r²SCAN gives NiAl in Pm-3m (in shear on (110) along [1-11], other stresses relaxed) a modulus of rigidity at low strain of 55 GPa.
r²SCAN predicts that ZnO in P63mc (wurtzite structure, in shear on (0001) along [2-1-10], other stresses relaxed) has a modulus of rigidity at low strain of 39 GPa.